First-principles data

crystal  space group  case  method  remark  result
Sn4Cu3Au  C2  +1% biaxial strain in the (001) plane  DFT (r2SCAN)  -  d_max from Au to its first coordination shell 2.825 Å; perpendicular strain ε⊥ along the (001) normal -1.004 %
Sn3CuAu2  P-3m1  +1.5% uniaxial strain along [0001]  DFT-PBEsol  doubtful  d_max from Au to its first coordination shell 2.872 Å
PdAuSn8  C222  -1.6% uniaxial strain along [010]  DFT-PBEsol  -  d_max from Au to its first coordination shell 2.902 Å; average Poisson strain 0.524 %
AgAuCsCl3  Ama2  +2.4% biaxial strain in the (001) plane  DFT-PBE  -  d_max from Au to its first coordination shell 2.329 Å; perpendicular strain ε⊥ along the (001) normal -0.462 %
AlAuPt10P2  Pmmm  +1.5% biaxial strain in the (001) plane  DFT-PBE  -  d_max from Au to its first coordination shell 2.906 Å; perpendicular strain ε⊥ along the (001) normal -2.065 %
Sn8AuSb  C222  +0.75% biaxial strain in the (001) plane  DFT (r2SCAN)  -  d_max from Au to its first coordination shell 2.957 Å; perpendicular strain ε⊥ along the (001) normal -0.788 %
Au4O3S3  C2  +2% biaxial strain in the (001) plane  DFT (LDA)  -  d_max from Au to its first coordination shell 2.349 Å; perpendicular strain ε⊥ along the (001) normal -1.667 %
Sn3AgAu  C2  +4.5% uniaxial strain along [100]  DFT (r2SCAN)  -  d_max from Au to its first coordination shell 2.944 Å; average Poisson strain -2.043 %